DFT results

Calculations on a free-standing (001) film of 8 cation layers cut from monoclinic (P21/c) Hf0.5Zr0.5O2 (Hf and Zr in alternate planes, with 2 H2O taken up on each face per 27 Å² cell) with r2SCAN+rVV10 (remark: not checked against measurements; sensitive to the arrangement of H; the k-mesh can miss a band edge) yield an ionisation energy on the higher-vacuum-level side of 6.50 eV, an IE (lower-E_vac face) of 6.20 eV, a χ (face with higher E_vac) of 2.21 eV, an E_vac − E_CBM on the side where the vacuum level is lower of 1.90 eV and a calculated bandgap energy (counting any surface states) of 4.29 eV.
With one-shot HSE06 on r2SCAN+rVV10 orbitals and geometries, we obtain for a free-standing ZrO2 slab (parent phase: tetragonal P42/nmc, orientation: (112), cation layers: 8) (indexed on a 3.6 × 3.6 × 5.2 Å cell, with 3 HF taken up on each face per 37 Å² cell) (remark: this method missed its lab check; it may have no barrier to the lower form; sensitive to the arrangement of H; only metastable; the k-mesh can miss a band edge) an ionisation energy I from bulk E_v (mean of top and bottom faces) of 8.71 eV.
Calculations on a free-standing HfO2 slab (parent phase: tetragonal P42/nmc, orientation: (101), cation layers: 5) (indexed on a 3.6 × 3.6 × 5.2 Å cell, with 2 × (O replaced by NH) on each face per 45 Å² cell) with r2SCAN+rVV10 (remark: not checked against measurements; it may have no barrier to the lower form; sensitive to the arrangement of H; only metastable; the k-mesh can miss a band edge) yield an energy from the valence band maximum to the vacuum level (average of both surfaces) of 5.54 eV, an electron affinity E_vac − E_C (avg. of both sides) of 1.48 eV and a calculated bandgap energy (counting any surface states) of 4.06 eV.